Simulation summary

When a (010)-oriented CN2VW2 surface (space group Amm2) (4.3 Å film) is calculated with r2SCAN+rVV10, the WF is 4.40 eV.
When a Pd_Rh center in GaLi2Rh (space group F-43m) (1 in 8) is calculated with r2SCAN (remark: doubtful), the energy of substitution is -0.20 eV.
We ran optB86b-vdW on a Te_Se center in HfS5SeSn2 (space group P3m1) (1 in 4) (remark: doubtful: it includes the strain energy of another functional's geometry) and found that its energy of substitution is 0.77 eV.
When an In_Ni center in ilmenite-type NiO3Ti (1 in 8) is calculated with PBEsol (remark: not the ground state), the total magnetic moment per cell is 13 μB and the max. atomic spin moment m_s is 1.430 μB.
When a neutral Ge vacancy (site 2 of 6) in Ge3C (space group P3m1) (32-atom cell) is calculated with PBE, the average nearest-neighbor outward relaxation at the defect site is -0.469 Å and the maximum atomic displacement in the host lattice is 0.524 Å.
We ran LDA on a (100)-oriented NiSi2Ti surface (space group Pmn21) (3.8 Å film) and found that its surface energy per unit area is 1.85 J/m^2.
We ran PBEsol on Ge2Si3 (space group C2/m) and found that its V/N is 21.2 Å3/atom.
We ran PBEsol on a neutral O_i center in Ba2O6TiZr (space group P4mm) (30-atom cell, from the pure elements) and found that its formation energy is 1.23 eV.
When a (0001)-oriented Ru surface (8.5 Å film) is calculated with r2SCAN+SOC, the WF is 5.00 eV. In experiments on it, the work function is 5.4 eV (hcp, single crystal, (0001) face).
We ran PBEsol on a Bi_Mo center (site 1 of 2) in Mo3S8W (space group Imm2) (1 in 6) (remark: doubtful: it includes the strain energy of another functional's geometry) and found that its energy of substitution is 6.66 eV.
We ran PBEsol on tetragonal ClLaO and found that its computed E_g is 3.98 eV.
When Mn substituting for Nb in NbMoRu2 (space group P4/mmm) (1 in 8) is calculated with PBEsol, the unit-cell parameter a is 2.820 Å, the c is 7.390 Å, the mean dopant–neighbour distance over the 12 closest atoms is 2.675 Å and the atomic volume change ΔΩ/Ω_0 is -1.420 %.